Task: estimate the HSE06 result for Na2ZrF6 (space group P21/c).
Answer: calculated Eg^dir 8.79 eV and calculated band-gap energy (incl. SOC) 8.79 eV

Q: What does HSE06 give for BiCuO(AsO₄) (space group P1̄, triclinic)?
A: The calculated Eg^dir is 3.91 eV and the calculated band-gap energy (incl. SOC) is 3.84 eV.

Task: estimate the HSE06 result for Sr₂CaIrO₆ (space group I4/m, tetragonal).
Answer: calculated Eg^dir 2.02 eV

Q: What does r²SCAN give for LaHgO₂Cl (space group P2₁/m, monoclinic)?
A: The calculated Eg^dir is 3.49 eV and the calculated band-gap energy (incl. SOC) is 3.22 eV.

Q: What does HSE06 give for Ba₂LuWO₆ (space group R3̄m, rhombohedral)?
A: The calculated Eg^dir is 1.32 eV.

Q: What does HSE06 give for (NH₄)₄P₂O₇ (space group C2/c, monoclinic)?
A: The calculated Eg^dir is 6.64 eV and the calculated band-gap energy (incl. SOC) is 6.55 eV.

Q: What does HSE06 give for Cu₃OF₅ (space group P1̄, triclinic)?
A: The calculated Eg^dir is 1.49 eV.

Task: estimate the HSE06 result for Ag₂CuAsS₄ (space group I4̄, tetragonal).
Answer: calculated Eg^dir 1.34 eV and calculated band-gap energy (incl. SOC) 1.30 eV

Task: estimate the HSE06 result for PdSbO₄ (space group P2/c, monoclinic).
Answer: calculated Eg^dir 1.37 eV

Task: estimate the r2SCAN+rVV10 result for VOF3 (space group Cm).
Answer: calculated Eg^dir 3.45 eV

Task: estimate the HSE06 result for Bi₄CdS₇ (space group Cm, monoclinic).
Answer: calculated Eg^dir 1.74 eV, calculated band-gap energy (incl. SOC) 0.91 eV and calculated minimum direct band gap with spin-orbit coupling 0.95 eV

Q: What does HSE06 give for RaPdO3 (space group P63/mmc)?
A: The calculated Eg^dir is 3.35 eV, the calculated band-gap energy (incl. SOC) is 2.96 eV and the calculated minimum direct band gap with spin-orbit coupling is 3.21 eV.

Task: estimate the HSE06 result for KCu₇S₄ (space group P1, triclinic).
Answer: calculated Eg^dir 1.46 eV and calculated band-gap energy (incl. SOC) 1.45 eV

Task: estimate the HSE06 result for Na₃La₂NdTe₆ (space group C2/m, monoclinic) (remark: 4f levels left out).
Answer: calculated Eg^dir 2.34 eV, calculated band-gap energy (incl. SOC) 1.69 eV and calculated minimum direct band gap with spin-orbit coupling 2.22 eV

Task: estimate the HSE06 result for CsKLi₄Sb₂ (space group Pmm2, orthorhombic).
Answer: calculated Eg^dir 1.33 eV, calculated band-gap energy (incl. SOC) 1.27 eV and calculated minimum direct band gap with spin-orbit coupling 1.27 eV

Q: What does r2SCAN+rVV10 give for C₁₀H₁₂N₂ (space group Cc, monoclinic)?
A: The calculated Eg^dir is 2.93 eV.

Task: estimate the HSE06 result for ZnPSeS2 (space group C2/m).
Answer: calculated Eg^dir 3.09 eV and calculated band-gap energy (incl. SOC) 2.78 eV

Task: estimate the HSE06 result for GaSnTaO6 (space group P-31c).
Answer: calculated Eg^dir 4.69 eV, calculated band-gap energy (incl. SOC) 4.53 eV and calculated minimum direct band gap with spin-orbit coupling 4.70 eV

Task: estimate the HSE06 result for Th(SO₄)(OH)₂ (space group Pnma, orthorhombic).
Answer: calculated Eg^dir 7.41 eV, calculated band-gap energy (incl. SOC) 7.37 eV and calculated minimum direct band gap with spin-orbit coupling 7.43 eV

Task: estimate the HSE06 result for KMgRhCl6 (space group P312).
Answer: calculated Eg^dir 3.63 eV and calculated band-gap energy (incl. SOC) 3.54 eV

Q: What does HSE06 give for NaPm(SO₄)₂ (space group P2₁/m, monoclinic) (remark: 4f levels left out)?
A: The calculated Eg^dir is 7.30 eV.

Q: What does HSE06 give for ZnW₂O₆ (space group Cc, monoclinic)?
A: The calculated Eg^dir is 0.69 eV.

Q: What does HSE06 give for Li₂YPuS₄ (space group P2/m, monoclinic)?
A: The calculated Eg^dir is 1.82 eV.

Q: What does HSE06 give for Na₃P₁₁ (space group Pbcn, orthorhombic)?
A: The calculated Eg^dir is 2.58 eV and the calculated band-gap energy (incl. SOC) is 2.58 eV.